Calculated properties

Task: estimate the r2SCAN meta-GGA result for La2Rh2Pd (space group Immm).
Answer: plasma energy 2.00 eV, rms Fermi velocity ⟨v_F²⟩^(1/2) 3.04 ×10⁵ m/s, ρ_0λ product 45.2 ×10⁻¹⁶ Ω m², minimum plasma energy ħω_p 1.72 eV, largest intraband plasma frequency 2.17 eV and product of resistivity and electron mean free path along the most favourable axis 32.3 ×10⁻¹⁶ Ω m²

Q: What does r2SCAN meta-GGA give for Ti3W (space group P2_1/m) (remark: metallic, and in good metals electrons carry most of the heat)?
A: The Pugh's ratio B/G is 2.91, the longitudinal sound velocity is 4.98 km/s, the speed of sound (transverse waves) is 2.41 km/s, the mean acoustic wave velocity is 2.71 km/s, the Debye temp. is 315 K and the κ_L,min is 0.83 W m⁻¹ K⁻¹.

Q: What does r2SCAN meta-GGA give for HfCo2Si2 (space group I4/mmm)?
A: The plasma energy is 4.50 eV, the rms Fermi velocity ⟨v_F²⟩^(1/2) is 5.05 ×10⁵ m/s, the ρ_0λ product is 12.8 ×10⁻¹⁶ Ω m², the minimum plasma energy ħω_p is 3.78 eV, the largest intraband plasma frequency is 5.68 eV and the product of resistivity and electron mean free path along the most favourable axis is 8.50 ×10⁻¹⁶ Ω m².

Task: estimate the r2SCAN+rVV10 result for La8Sb3Te4Se (space group R-3m).
Answer: V_zz(Sb) -1.25 ×10²¹ V/m², η of the EFG at Sb 0.81, size of the Sb NMR quadrupolar coupling C_Q 16.4 MHz, highest Sb NQR frequency 4.46 MHz, V_zz(Se) 1.07 ×10²¹ V/m² and η of the EFG at Se 0.00

Q: What does r2SCAN meta-GGA give for Ce2CuSbS5 (space group Ima2)?
A: The cerium 5d occupation number per atom is 1.7, the cerium 4f occupation number per atom is 1.2, the barycentre of the filled part of the Ce 4f band referenced to the valence band edge E_v is -0.55 eV, the copper 3d occupation number per atom is 9.7, the barycentre of the filled part of the Cu 3d band referenced to the valence band edge E_v is -2.64 eV and the antimony 5s occupation number per atom is 1.7.

Task: estimate the r2SCAN meta-GGA result for BaCu4S4 (space group I4/m).
Answer: plasma energy 2.42 eV, rms Fermi velocity ⟨v_F²⟩^(1/2) 2.84 ×10⁵ m/s, ρ_0λ product 25.2 ×10⁻¹⁶ Ω m², minimum plasma energy ħω_p 1.93 eV, largest intraband plasma frequency 3.18 eV and product of resistivity and electron mean free path along the most favourable axis 13.7 ×10⁻¹⁶ Ω m²

Q: What does r2SCAN meta-GGA give for RbNpGeO5 (space group C2/c)?
A: The first-neighbor distance r(Ge–O) is 1.77 angstrom, the first-neighbor distance r(Np–O) is 2.07 angstrom and the first-neighbor distance r(Rb–O) is 2.71 angstrom.

Task: estimate the r2SCAN meta-GGA result for K2O2 (space group Cmce).
Answer: average Bader volume per K atom 20.0 Å^3 and average Bader volume per O atom 16.7 Å^3

Q: What does r2SCAN meta-GGA give for Ti6ZnSb2 (space group P-62m)?
A: The C_abs/V of a small sphere in water (400–700 nm) is 15 μm²/μm³ and the C_abs/V of a small sphere in water (700–1350 nm) is 4.7 μm²/μm³.

Task: estimate the r2SCAN+SOC result for C12H11ClN4O2Pd (space group C2/m).
Answer: spin splitting of the valence band 0.00 meV, valence-band spin-splitting constant 0.00 eV Å, SOC-induced conduction-band spin splitting 0.00 meV and spin-splitting coefficient α for conduction electrons 0.00 eV Å

Q: What does r2SCAN meta-GGA give for the 119Sn Mössbauer spectrum of In8Sn (space group I4/mmm)?
A: The chemical isomer shift of tin relative to SnO2 or CaSnO3 is 2.79 mm/s, the Sn quadrupole splitting is -0.51 mm/s, the V_zz(Sn) is 6.10 ×10²¹ V/m² and the η of the EFG at Sn is 0.00.

Q: What does r2SCAN meta-GGA give for NbFe2 (space group Fd-3m)?
A: The real part of the dielectric function at 633 nm is -0.47 and the imaginary part of the dielectric constant at a wavelength of 633 nm is 32.

Q: What does r2SCAN meta-GGA give for CoSbAs (space group P2_1/c)?
A: The formation enthalpy is -0.21 eV per atom.

Task: estimate the r2SCAN meta-GGA result for Li3IO4 (space group Pmn2_1).
Answer: atomic volume 12.4 Å³/atom

Q: What does r2SCAN shifted to the HSE06 gap give for Rb2SrP4O12 (space group I-4)?
A: The refractive index in the long-wavelength limit is 1.55, the high-frequency dielectric constant is 2.39, the n at 589 nm is 1.56, the optical birefringence (λ → ∞) is 0.012, the 589 nm birefringence is 0.012 and the Abbe coefficient is 83.

Task: estimate the r2SCAN+rVV10 result for CsYbInSe3 (space group Cmcm).
Answer: size of the In NMR quadrupolar coupling C_Q 191 MHz and highest In NQR frequency 31.4 MHz